GaAl2BN4 [I-4], ε_biax = -1% in the (001) plane | r2SCAN | mean atomic volume 9.3 Å³ per atom
ordered Hg0.5Zn0.5SnTe2 [C2/m] | r2SCAN | mean atomic volume 28.7 Å³ per atom